Compound; Symmetry; Functional; Remark; Result
titanium monotelluride; P4/nmm; r2SCAN+D3(BJ); -; density of states N(E) averaged over approximately EF ± 0.4 eV 0.706 states/eV per atom
Cs3IrF6; C2/m; r2SCAN+rVV10+SOC; doubtful; effective mass of electrons 0.88 m0